{"compound": "KIrF6", "space_group": "R-3m", "system": "(11-20) surface, 15.2 Å film", "method": "r²SCAN+rVV10", "largest atomic spin magnetic moment [Bohr magnetons]": 1.054}
{"compound": "3C-aluminum nitride", "system": "Mo incorporated on the Al sublattice, site fraction 1/16", "method": "r2SCAN meta-GGA", "remark": "doubtful: differences from other cells or methods may come from unequal k-meshes, smearings or other settings", "largest atomic spin magnetic moment [Bohr magnetons]": 1.507}
{"compound": "Ga3AlN4", "space_group": "Pmm2", "system": "neutral Ga vacancy (site 1 of 2), 32-atom cell, from the pure elements", "method": "r²SCAN+rVV10", "E_f [eV]": 7.57}
{"compound": "Cu4GaP10", "space_group": "R3m", "system": "neutral missing P atom (site 4 of 4), 30-atom supercell, elemental reference states", "method": "HSE06 hybrid DFT", "remark": "doubtful: it includes the strain energy of another functional's geometry", "E_f [eV]": 0.84}
{"compound": "La4O7Rh", "space_group": "C2/m", "system": "neutral La self-interstitial, 36-atom supercell, elemental reference states", "method": "r²SCAN+D3(BJ)-ATM", "remark": "doubtful: it includes the strain energy of another functional's geometry", "E_f [eV]": -1.89}
{"compound": "Au3Ga6Sr2", "space_group": "P31m", "system": "neutral missing Au atom, supercell size: 33 atoms", "method": "HISS", "DOS within ~0.4 eV of EF [states/eV per atom]": 0.333}
{"compound": "Ba2Mg6In", "space_group": "C2/m", "system": "(100) surface, 15.9 Å film", "method": "optB88-vdW", "calculated energy band gap [eV]": 0.00}
{"compound": "BaPd2Al", "space_group": "Pmmn", "system": "(100) surface, 6.5 Å film", "method": "DFT (PBEsol)", "calculated energy band gap [eV]": 0.00}
{"compound": "Au3BiInSb", "space_group": "P21/m", "method": "DFT (PBEsol)", "volume per atom [Å³ per atom]": 22.3}
{"compound": "(001)-oriented MoRu6 surface", "space_group": "C2/m", "system": "11.9-Å-thick slab", "method": "r²SCAN+SOC", "surface energy [J/m^2]": 3.02}
{"compound": "N3RhSr3", "space_group": "P63/m", "method": "r2SCAN meta-GGA", "DOS within ~0.4 eV of EF [states/eV per atom]": 0.566}
{"compound": "In2PSb", "space_group": "I-42d", "method": "r2SCAN meta-GGA", "average electron effective mass [m_e]": 0.03}
{"compound": "(010)-oriented Bi3Se2TeY6 surface", "space_group": "C2/m", "system": "19.2-Å-thick slab", "method": "BEEF-vdW", "calculated energy band gap [eV]": 0.00}
{"compound": "(11-20)-oriented ordered Cd0.2Hg0.4Zn0.4Se surface", "space_group": "R3m", "system": "8.4-Å-thick slab", "method": "HISS", "remark": "doubtful: it includes the strain energy of another functional's geometry", "surface energy [J/m^2]": 0.25}
{"compound": "MgYAu2", "space_group": "P4/mmm", "system": "(110) surface, 7.2 Å film", "method": "WC", "DOS within ~0.2 eV of EF [states/eV per atom]": 0.583}
{"compound": "In3Ga5Sb8", "space_group": "P-4m2", "system": "neutral In vacancy (site 1 of 2), 32-atom cell", "method": "HSE06 hybrid DFT", "calculated max. energy gap near EF [eV]": 0.319, "calculated E_gap (HOMO-LUMO) [eV]": 0.000}
{"compound": "Al3FeNi4", "space_group": "Cmmm", "method": "r2SCAN meta-GGA", "remark": "not the ground state; doubtful", "volume per atom [Å³ per atom]": 11.7}
{"compound": "RuCoNi2", "space_group": "P-6m2", "system": "(11-20) surface, 7.6 Å film", "method": "WC", "DOS within ~0.2 eV of EF [states/eV per atom]": 1.588, "spin polarisation in the vicinity of the Fermi level [%]": -37.30, "largest atomic spin magnetic moment [Bohr magnetons]": 1.933}
{"compound": "N3Ta2V", "space_group": "R32", "method": "LAK", "formation enthalpy [eV atom⁻¹]": -1.25}
{"compound": "UNCl (uranium nitride chloride)", "space_group": "P4/nmm", "system": "La incorporated on the U sublattice, site fraction 1/8", "method": "MVS", "remark": "doubtful", "DOS within ~0.4 eV of EF [states/eV per atom]": 0.283, "spin polarisation in the vicinity of the Fermi level [%]": 100}
{"compound": "As4CaPd6", "space_group": "P-6m2", "system": "neutral missing As atom (6-fold site), supercell size: 33 atoms", "method": "HSE06 hybrid DFT", "DOS within ~0.4 eV of EF [states/eV per atom]": 0.418}
{"compound": "ordered In0.5Al0.25Ga0.25P0.5As0.5", "space_group": "P2", "method": "r2SCAN meta-GGA", "K0 [GPa]": 72}
{"compound": "(100)-oriented Co2CsS2 surface", "space_group": "I4/mmm", "system": "5.6-Å-thick slab", "method": "TM", "DOS within ~0.2 eV of EF [states/eV per atom]": 0.586, "spin polarisation in the vicinity of the Fermi level [%]": 4.38, "largest atomic spin magnetic moment [Bohr magnetons]": 0.309}
{"compound": "Si4Ta3TiV4", "space_group": "I4mm", "method": "PET-MAD-S 1.6 (machine-learned potential)", "K0 [GPa]": 177}